{"formula": "V2CoNi3Sn2", "sg": "Pn-3m", "xc": "PBE", "remark": "doubtful: the cell and its end members may not have kept one structure", "energy of mixing from VCo2Sn and VNi2Sn in the Fm-3m structure [meV/atom]": 17.64}
{"formula": "CdHgZnTe3", "sg": "P1", "xc": "PBE+D3", "remark": "doubtful: it includes the strain energy of another functional's geometry", "energy of formation [eV per atom]": -0.31}
{"formula": "TiIrO4", "sg": "I-4m2", "case": "V_Ti^0 defect, 30-atom supercell, referenced to the pure elements", "xc": "PET-OMat-S (machine-learned potential)", "defect formation energy [eV]": 8.22}
{"formula": "NbMo3C2N2", "sg": "P3m1", "case": "S substituting for N (next to 3 Mo and 3 Nb), under +1.2% of biaxial strain in the (0001) plane, 1 in 8", "xc": "LDA", "density of states within about 0.4 eV of the Fermi level [states/eV per atom]": 0.304}
{"formula": "Y2HfSiO7", "sg": "Cm", "xc": "LDA", "lattice constant a [Å]": 6.742, "lattice constant b [Å]": 9.065, "lattice constant c [Å]": 5.123, "density [g/cm³]": 5.357, "mean distance to the nearest neighbour [Å]": 1.840, "mean distance from Hf to its 4 nearest neighbours [Å]": 1.942}
{"formula": "L10 NiPt(110) surface", "case": "film thickness 7.7 Å", "xc": "PBE", "mean distance to the nearest neighbour [Å]": 2.593, "distance between the film's outermost nuclei [Å]": 5.699, "shortest distance between two atoms [Å]": 2.579}
{"formula": "monoclinic ZrO2", "sg": "P21/c", "case": "(010) surface, 10.5 Å film", "xc": "MACE-MPA-0 (machine-learned potential)", "surface energy [J/m²]": 2.12, "expt.": "ZrO2 (monoclinic, P21/c): mean surface energy 1.9 J/m² (surface enthalpy, derived from calorimetric data)"}
{"formula": "Pt4Tl2Bi3I3", "sg": "Cm", "case": "nanosheet, 2L", "xc": "HSE06", "calculated smallest direct gap [eV]": 1.248}
{"formula": "rock-salt PbSe", "sg": "Fm-3m", "case": "neutral Se-on-Pb antisite, 32-atom cell, Pb-rich", "xc": "PBEsol", "remark": "doubtful: it includes the strain energy of another functional's geometry", "defect formation energy [eV]": 3.40}
{"formula": "Sb2OS2", "sg": "P4/nmm", "case": "sheet, 1 layer", "xc": "PBE+D3(BJ)", "ionization potential [eV]": 4.40}
{"formula": "MnNi2Si", "sg": "Fm-3m", "xc": "PET-OMat-S (machine-learned potential)", "volume [Å³ per atom]": 11.5}
{"formula": "InGa3Se2S2", "sg": "Pm", "case": "sheet, 2 layers", "xc": "PBE", "ionization potential [eV]": 5.53}
{"formula": "Sc3Y2N5", "sg": "I4/mmm", "xc": "r²SCAN+D3(BJ)-ATM", "remark": "doubtful: it includes the strain energy of another functional's geometry", "energy of formation [eV per atom]": -2.10}
{"formula": "CuPt-type InAlP2(11-20) surface", "case": "film thickness 8.1 Å", "xc": "PBEsol", "calculated smallest direct gap [eV]": 1.688, "expt.": "Al0.5In0.5P (alloy, F-43m): smallest direct gap 2.61 eV (film, 6e+17 carriers per cm³, p-type cladding layer in laser structure, photoreflectance)"}
{"formula": "Hf6C5", "sg": "C2/m", "xc": "SevenNet-0 (machine-learned potential)", "bulk modulus [GPa]": 208}
{"formula": "WIrO4(010) surface", "sg": "Cmmm", "case": "film thickness 6.8 Å", "xc": "PBE", "surface energy [J/m²]": 0.97}
{"formula": "K3B2Nb3O12", "sg": "P-62m", "case": "neutral B vacancy, 40-atom cell, from the pure elements", "xc": "SevenNet-l3i5+D3(BJ) (machine-learned potential)", "defect formation energy [eV]": 10.61}
{"formula": "TiTaCN", "sg": "R3m", "case": "F_C defect, site fraction 1/7", "xc": "PBEsol", "substitution energy [eV]": -1.24}
{"formula": "Nb5Te4", "sg": "I4/m", "case": "(001) surface, 7.3 Å film", "xc": "PET-MAD-S 1.6 (machine-learned potential)", "surface energy [J/m²]": 1.14}
{"formula": "Al2O3", "sg": "R-3", "case": "(11-20) surface, 7.2 Å film", "xc": "PBE", "calculated smallest direct gap [eV]": 3.579, "expt.": "bulk Al2O3 (α, R-3c): band gap 8.7 eV (single crystal)"}
{"formula": "WSeTe", "sg": "P-3m1", "case": "sheet, 4 layers", "xc": "HSE06@PBE", "calculated band gap [eV]": 1.16}
{"formula": "TiVO4", "sg": "I-4m2", "xc": "PET-OMat-S (machine-learned potential)", "remark": "without LO-TO splitting", "top optical phonon [cm⁻¹]": 597}
{"formula": "epsilon-FeSi", "sg": "P2_13", "case": "As_Si defect, site fraction 1/16", "xc": "r2SCAN", "remark": "doubtful: the cells may be in different spin or electronic states, so their differences needn't come from the stated change", "lattice constant a [Å]": 4.451, "mean distance from the doped site to its 13 nearest neighbours [Å]": 2.601, "change in volume per atom [%]": 3.182}
{"formula": "Ru3Ti2Al", "sg": "P-3m1", "xc": "PBE", "density of states within about 0.4 eV of the Fermi level [states/eV per atom]": 0.455}